Task: estimate the r2SCAN+rVV10 result for Au3Rb3As2 (space group R-3m, no. 166).
Answer: E_f -0.55 eV atom⁻¹

Task: estimate the DFT (r2SCAN) result for Ir3Nb3Hf2 (space group P6_3/mcm, no. 193).
Answer: E_f -0.44 eV atom⁻¹

Task: estimate the DFT (r2SCAN) result for EuB4O7 (space group P1, no. 1).
Answer: E_f -2.72 eV atom⁻¹

Q: What does optB86b-vdW give for AgTlS (space group Pnma, no. 62)?
A: The theoretical bandgap is 0.35 eV.

Task: estimate the DFT (r2SCAN) result for BeCoB (space group Pna2_1, no. 33).
Answer: mass density 5.67 g/cm^3, cohesion energy 5.02 eV atom⁻¹ and density of states at the Fermi energy 0.10 per eV per atom

Q: What does r2SCAN+rVV10 give for AuKI2 (space group P2_1/c, no. 14)?
A: The shear modulus μ is 4 GPa and the Young's modulus (Y) is 11 GPa.

Q: What does r2SCAN+U give for Fe4CaBaO7 (space group Cc, no. 9)?
A: The largest atom-resolved magnetic moment is 3.69 Bohr magnetons, the magnetic polarization J is 0.00 T and the energy change from FM to the most stable non-FM ordering is -127 meV per magnetic atom.

Q: What does r2SCAN+rVV10 give for SnAgF6 (space group P-1, no. 2)?
A: The largest atom-resolved magnetic moment is 0.62 Bohr magnetons, the magnetic polarization J is 0.00 T and the energy change from FM to the most stable non-FM ordering is -2 meV per magnetic atom.